Calculated properties

Crystal & Space group & System & Theory & Calculated bandgap energy [eV] & expt. \\
\hline
ordered Si₀.₅Ge₂.₅N₄ & I4̄ & - & HSEsol & 3.70 & - \\
Lu2Se3 & Immm & (010) surface, 11.0 Å film & DFT (PBEsol) & 1.38 & - \\
TiSi2-type TiGe₂ & - & - & r2SCAN+D3(BJ)-ATM & 0.00 & band gap = 0 eV (metallic, no gap) \\
BaSrSnTiO₆ & Pmmm & - & GW (G₀W₀@PBE) & 4.38 & - \\